Simulation summary

Compound; Symmetry; Case; Theory; Remark; Result
wurtzite gallium mononitride; P63mc; Zn substitutional on Ga (Zn(Ga)); HSE06; not checked against measurements; "zero-phonon line for electron capture in charge state 0 2.91 eV; E_rel (e⁻ capture at q = 0) 0.35 eV; average phonon energy for electron capture in charge state 0 60 meV; lower bound on the Huang–Rhys factor S for electron capture in charge state 0 5.8; classical barrier for nonradiative electron capture in the 0 charge state 4.72 eV; PL peak position for radiative electron capture by the 0 charge state 2.56 eV"
corundum (aluminum(III) oxide); -; Mo substitutional on Al (Mo(Al)); r2SCAN with HSE06 band edges; -; "zero-phonon line for electron capture in charge state +1 4.50 eV; E_rel (e⁻ capture at q = +1) 1.05 eV; average phonon energy for electron capture in charge state +1 97 meV; lower bound on the Huang–Rhys factor S for electron capture in charge state +1 10.8; classical barrier for nonradiative electron capture in the +1 charge state 2.85 eV; luminescence band width at 300 K for capture of an electron by the defect with charge +1 0.77 eV"
polar orthorhombic zirconium(IV) oxide; -; Sr substitutional on Zr (Sr(Zr)); r2SCAN with HSE06 band edges + a polaron self-interaction correction; a charge may not be stable; "zero-phonon line for electron capture in charge state -1 4.31 eV; E_rel (e⁻ capture at q = -1) 1.32 eV; average phonon energy for electron capture in charge state -1 66 meV; lower bound on the Huang–Rhys factor S for electron capture in charge state -1 20.1; classical barrier for nonradiative electron capture in the -1 charge state 1.69 eV; luminescence band width at 300 K for capture of an electron by the defect with charge -1 0.75 eV"
tetragonal lead(II) titanate; -; interstitial Al atom (Al(i)); HSE06; "a lower state may be missing; this method missed its lab check on levels"; "E_ZPL (hole capture, initial charge +2) 2.50 eV; Franck-Condon shift d_FC for capture of a hole by a center of charge +2 0.98 eV; mean phonon energy ħω for hole capture at q = +2 79 meV; lower bound on the Huang–Rhys factor S for hole capture in charge state +2 12.4; classical barrier for nonradiative hole capture in charge state +2 0.59 eV; emission peak energy for radiative hole capture in charge state +2 1.52 eV"
YAG (Y3Al5O12); Ia-3d; interstitial W; HSE06; "a lower state may be missing; this method missed its lab check on levels"; "E_ZPL (hole capture, initial charge +3) 3.28 eV; Franck-Condon shift d_FC for capture of a hole by a center of charge +3 1.15 eV; mean phonon energy ħω for hole capture at q = +3 85 meV; classical barrier for nonradiative hole capture in charge state +3 0.99 eV; emission peak energy for radiative hole capture in charge state +3 2.13 eV; PL band width W(300 K) for hole capture by the +3 state 0.76 eV"
zinc-blende GeSi; -; Mg substitutional on Ge (Mg(Ge)); HSE06; a charge may not be stable; "zero-phonon line for electron capture in charge state 0 0.64 eV; E_rel (e⁻ capture at q = 0) 0.12 eV; average phonon energy for electron capture in charge state 0 40 meV; lower bound on the Huang–Rhys factor S for electron capture in charge state 0 3.0; classical barrier for nonradiative electron capture in the 0 charge state 0.59 eV; PL peak position for radiative electron capture by the 0 charge state 0.52 eV"
β-carborundum; -; I substitutional on C (I(C)); HSE06; -; "E_ZPL (hole capture, initial charge +2) 1.36 eV; Franck-Condon shift d_FC for capture of a hole by a center of charge +2 0.13 eV; mean phonon energy ħω for hole capture at q = +2 76 meV; lower bound on the Huang–Rhys factor S for hole capture in charge state +2 1.7; classical barrier for nonradiative hole capture in charge state +2 2.91 eV; emission peak energy for radiative hole capture in charge state +2 1.23 eV"
triclinic Ge4Se3S; P-1; Zr substitutional on Ge (Zr(Ge)), at the 2i position of the ordered alloy, a site surrounded by 1 S and 2 Se atoms at 2.53 Å on average; HSE06; a lower state may be missing; "zero-phonon line for electron capture in charge state +2 0.94 eV; E_rel (e⁻ capture at q = +2) 0.20 eV; average phonon energy for electron capture in charge state +2 23 meV; lower bound on the Huang–Rhys factor S for electron capture in charge state +2 9.0; classical barrier for nonradiative electron capture in the +2 charge state 0.67 eV; PL peak position for radiative electron capture by the +2 charge state 0.74 eV"
wurtzite beryllium monoxide; -; Zr substitutional on Be (Zr(Be)); HSE06; -; "E_ZPL (hole capture, initial charge +1) 5.00 eV; Franck-Condon shift d_FC for capture of a hole by a center of charge +1 1.14 eV; mean phonon energy ħω for hole capture at q = +1 103 meV; lower bound on the Huang–Rhys factor S for hole capture in charge state +1 11.0; classical barrier for nonradiative hole capture in charge state +1 3.26 eV; emission peak energy for radiative hole capture in charge state +1 3.86 eV"
zinc-blende gallium(III) antimonide; -; interstitial N atom (N(i)); DD-RSH-CAM; "an unsure finite-size correction; a lower state may be missing; this method missed its lab check on levels"; "zero-phonon line for electron capture in charge state 0 0.66 eV; E_rel (e⁻ capture at q = 0) 0.28 eV; average phonon energy for electron capture in charge state 0 26 meV; classical barrier for nonradiative electron capture in the 0 charge state 0.13 eV; PL peak position for radiative electron capture by the 0 charge state 0.38 eV; luminescence band width at 300 K for capture of an electron by the defect with charge 0 0.29 eV"
tetragonal zirconium(IV) silicate; I41/amd; Ga substitutional on Zr (Ga(Zr)); r2SCAN with HSE06 band edges + a polaron self-interaction correction; "a charge may not be stable; this method missed its lab check on levels"; "zero-phonon line for electron capture in charge state 0 5.29 eV; E_rel (e⁻ capture at q = 0) 1.21 eV; average phonon energy for electron capture in charge state 0 72 meV; lower bound on the Huang–Rhys factor S for electron capture in charge state 0 16.9; classical barrier for nonradiative electron capture in the 0 charge state 3.42 eV; luminescence band width at 300 K for capture of an electron by the defect with charge 0 0.74 eV"
tetragonal GeSi3; P-4m2; Na substitutional on Si (Na(Si)), ordered alloy, host site 2g (neighbors: 2 × Si, 2 × Ge, ⟨d⟩ = 2.38 Å); HSE06; this method missed its lab check on levels; "zero-phonon line for electron capture in charge state +1 0.70 eV; E_rel (e⁻ capture at q = +1) 0.17 eV; average phonon energy for electron capture in charge state +1 24 meV; lower bound on the Huang–Rhys factor S for electron capture in charge state +1 7.2; classical barrier for nonradiative electron capture in the +1 charge state 0.40 eV; PL peak position for radiative electron capture by the +1 charge state 0.53 eV"
trigonal lithium metaniobate; -; interstitial Ni atom (Ni(i)); DD-RSH-CAM; "a lower state may be missing; a charge may not be stable; this method missed its lab check on levels"; "zero-phonon line for electron capture in charge state +3 4.66 eV; E_rel (e⁻ capture at q = +3) 1.24 eV; average phonon energy for electron capture in charge state +3 61 meV; lower bound on the Huang–Rhys factor S for electron capture in charge state +3 20.6; classical barrier for nonradiative electron capture in the +3 charge state 2.35 eV; PL peak position for radiative electron capture by the +3 charge state 3.42 eV"
2H-moly disulfide; P63/mmc; Sb substitutional on Mo (Sb(Mo)); r2SCAN+rVV10 with HSE06 band edges; this method missed its lab check on levels; "zero-phonon line for electron capture in charge state 0 1.15 eV; E_rel (e⁻ capture at q = 0) 0.04 eV; luminescence band width at 300 K for capture of an electron by the defect with charge 0 0.11 eV"
ZnInGaO4; R3m; K on Zn's site; r2SCAN with HSE06 band edges + a polaron self-interaction correction; this method missed its lab check on levels; "zero-phonon line for electron capture in charge state 0 2.01 eV; E_rel (e⁻ capture at q = 0) 0.86 eV; average phonon energy for electron capture in charge state 0 49 meV; lower bound on the Huang–Rhys factor S for electron capture in charge state 0 17.7; classical barrier for nonradiative electron capture in the 0 charge state 0.38 eV; luminescence band width at 300 K for capture of an electron by the defect with charge 0 0.56 eV"
wurtzite CdS; P63mc; interstitial Si; r2SCAN+rVV10 with HSE06 band edges; "a lower state may be missing; the guest may have taken a host atom's site; an unsure finite-size correction"; "E_ZPL (hole capture, initial charge +3) 1.30 eV; Franck-Condon shift d_FC for capture of a hole by a center of charge +3 2.04 eV"
sinoite (disilicon dinitride oxide); -; Rh substitutional on Si (Rh(Si)); HSE06; -; "zero-phonon line for electron capture in charge state 0 3.83 eV; E_rel (e⁻ capture at q = 0) 0.99 eV; average phonon energy for electron capture in charge state 0 88 meV; classical barrier for nonradiative electron capture in the 0 charge state 2.03 eV; PL peak position for radiative electron capture by the 0 charge state 2.84 eV; luminescence band width at 300 K for capture of an electron by the defect with charge 0 0.72 eV"
triclinic hafnium zirconate; P-1; N substitutional on O (N(O)), ordered alloy, host site 2i (neighbors: 1 × Hf, 2 × Zr, 1 × O, ⟨d⟩ = 2.20 Å); HSE06; "a charge may not be stable; not checked against measurements"; "zero-phonon line for electron capture in charge state 0 3.38 eV; E_rel (e⁻ capture at q = 0) 1.19 eV; average phonon energy for electron capture in charge state 0 53 meV; lower bound on the Huang–Rhys factor S for electron capture in charge state 0 22.3; classical barrier for nonradiative electron capture in the 0 charge state 1.01 eV; PL peak position for radiative electron capture by the 0 charge state 2.19 eV"
monoclinic Al7InN8; Cm; Ta substitutional on In (Ta(In)), chemically ordered alloy; r2SCAN with HSE06 band edges; -; "E_ZPL (hole capture, initial charge +1) 3.47 eV; Franck-Condon shift d_FC for capture of a hole by a center of charge +1 0.76 eV; mean phonon energy ħω for hole capture at q = +1 90 meV; lower bound on the Huang–Rhys factor S for hole capture in charge state +1 8.4; classical barrier for nonradiative hole capture in charge state +1 2.44 eV; PL band width W(300 K) for hole capture by the +1 state 0.63 eV"
B-diniobium pentoxide; -; interstitial Ti atom (Ti(i)); DD-RSH-CAM; "a lower state may be missing; this method missed its lab check on levels"; "E_ZPL (hole capture, initial charge +3) 3.79 eV; Franck-Condon shift d_FC for capture of a hole by a center of charge +3 1.34 eV; mean phonon energy ħω for hole capture at q = +3 76 meV; lower bound on the Huang–Rhys factor S for hole capture in charge state +3 17.7; classical barrier for nonradiative hole capture in charge state +3 1.11 eV; emission peak energy for radiative hole capture in charge state +3 2.44 eV"
α-trisilicon tetranitride; -; interstitial Pd atom (Pd(i)); DD-RSH-CAM; "a lower state may be missing; this method missed its lab check on levels"; "zero-phonon line for electron capture in charge state +1 4.30 eV; E_rel (e⁻ capture at q = +1) 0.89 eV; average phonon energy for electron capture in charge state +1 75 meV; lower bound on the Huang–Rhys factor S for electron capture in charge state +1 11.9; classical barrier for nonradiative electron capture in the +1 charge state 3.26 eV; PL peak position for radiative electron capture by the +1 charge state 3.41 eV"
B3 aluminium arsenide; -; Sb substitutional on Al (Sb(Al)); r2SCAN with HSE06 band edges; -; "zero-phonon line for electron capture in charge state +2 1.20 eV; E_rel (e⁻ capture at q = +2) 0.25 eV; average phonon energy for electron capture in charge state +2 33 meV; lower bound on the Huang–Rhys factor S for electron capture in charge state +2 7.5; classical barrier for nonradiative electron capture in the +2 charge state 0.91 eV; luminescence band width at 300 K for capture of an electron by the defect with charge +2 0.28 eV"
bixbyite diindium trioxide; Ia-3; Ni substitutional on In (Ni(In)), 8a site, CN = 6 (O), d_avg = 2.18 Å; HSE06; this method missed its lab check on levels; "E_ZPL (hole capture, initial charge -1) 1.44 eV; Franck-Condon shift d_FC for capture of a hole by a center of charge -1 0.88 eV; mean phonon energy ħω for hole capture at q = -1 45 meV; lower bound on the Huang–Rhys factor S for hole capture in charge state -1 19.5; classical barrier for nonradiative hole capture in charge state -1 0.09 eV"
gamma-indium(II) selenide; R3m; interstitial Zn atom (Zn(i)); HSE06; "a lower state may be missing; a charge may not be stable; this method missed its lab check on levels"; "E_ZPL (hole capture, initial charge +1) 0.93 eV; Franck-Condon shift d_FC for capture of a hole by a center of charge +1 0.53 eV; emission peak energy for radiative hole capture in charge state +1 0.40 eV; PL band width W(300 K) for hole capture by the +1 state 0.39 eV"